Formula, Space group, System, Functional, Remark, Result
S2 Ti1, P6₃mc, "ultrathin sheet, 1 monolayer", optPBE-vdW, -, formation energy -1.40 eV/atom
Mn2 Pb1 Sc2 Si1, Imma, -, HISS, -, volume 20.2 Å³/atom
Ca1 Cu6 Si2, P4/mmm, "neutral antisite calcium on the silicon sublattice, 36-site supercell, all Δμ = 0 relative to the elemental phases", DFT (PBEsol), doubtful, formation energy 3.30 eV
RhPt, I41/amd, "(110) surface, 9.5 Å film", HSE06 hybrid DFT, -, density of states within about 0.2 eV of the Fermi level 0.964 states/eV per atom
Au8 Ga2 Sb1, P1̄, "neutral antisite gallium on the gold sublattice (11-fold site), supercell of 33 atoms", r2SCAN meta-GGA, -, density of states within about 0.4 eV of the Fermi level 0.302 states/eV per atom
Pu4Sb3P, Pm-3m, -, PET-OMat-S (machine-learned potential), -, volume 28.8 Å³/atom
Se4 Ti5, I4/m, "yttrium atom occupying a titanium lattice site (12-fold site), substitution level 1/15", r2SCAN meta-GGA, -, substitution energy 1.46 eV
Ag1 Ba2 O4(001) surface, I4/mmm, 19.3 Å thick film, DFT (PBEsol), -, density of states within about 0.2 eV of the Fermi level 0.297 states/eV per atom